The (10-10) surface of CaCd2 (space group P63/mmc) (15.4 Å film) was studied in v2-sregTM, where its work function φ equals 3.3 eV.
Within HSE, a (10-11) slab of BaCa2P2 (space group No. 164) (3.6 Å film) is found to have an EA of 1.7 eV.